When Ge replacing Bi (GeBi) in BiAuK2 (space group No. 63) (1 in 8) is calculated with HSE06 hybrid DFT, the substitution energy is 1.2 eV.
When Pb replacing Al (PbAl) in β1-AlCu3 (1 in 8) is calculated with r2SCAN meta-GGA, the substitution energy is 2.2 eV.
When In replacing Zn (InZn) in wurtzite-stannite copper zinc tin sulphide (1 in 4) is calculated with DFT-LDA (remark: doubtful: it includes the strain energy of another functional's geometry), the substitution energy is 1.1 eV.
When Al replacing Si (AlSi) in PdLaSi (space group No. 194) (1 in 8) is calculated with DFT (PBEsol), the substitution energy is 0.8 eV.
We ran DFT (PBEsol) on Pb replacing In (PbIn) (site 1 of 3) in ordered CuIn0.75Al0.25Se2 (space group No. 1) (1 in 6) and found that its substitution energy is 1.0 eV.
When Ni replacing Cr (NiCr) in MoSi2-type AlCr2 (1 in 18) is calculated with r2SCAN meta-GGA, the substitution energy is -0.6 eV.
When Cr replacing In (CrIn) in chalcopyrite copper indium disulfide (space group No. 122) (1 in 8) is calculated with PET-OMat-S (machine-learned potential), the substitution energy is 0.6 eV.
We ran PET-OMAD-S (machine-learned potential) on Zr replacing Nb (ZrNb) (site 3 of 4) in Pd3IrNb4Si4 (space group No. 6) (1 in 8) and found that its substitution energy is -0.9 eV.